Formula; Space group; Theory; Result
Cd3Cl2O2; P21/c, No. 14; r2SCAN; "elastic constant (C44) 26.2 GPa; elastic constant (C55) 16.8 GPa; elastic constant (C66) 25.7 GPa; elastic constant (C15) 1.6 GPa; elastic constant (C25) -3.8 GPa; elastic constant (C35) 2.7 GPa"
NiPd2Y8; C2/m, No. 12; r2SCAN; "electrons per atom (filled shells, Y 4d) 2.1; band centre from the Fermi level (filled shells, Y 4d) -1.35 eV; electrons per atom (filled shells, Ni 3d) 8.8; band centre from the Fermi level (filled shells, Ni 3d) -2.00 eV; electrons per atom (filled shells, Pd 4d) 9.2; band centre from the Fermi level (filled shells, Pd 4d) -3.39 eV"
NbNiPtV; Pmmm, No. 47; r2SCAN; volume 14 Å³/atom
RbKRe2O8; C2/m; r2SCAN shifted to the HSE06 gap; "refractive index at long wavelengths 1.78; electronic permittivity 3.17; refractive index at 589 nm 1.81; birefringence at long wavelengths 0.021; birefringence at 589 nm 0.023; Abbe number 33"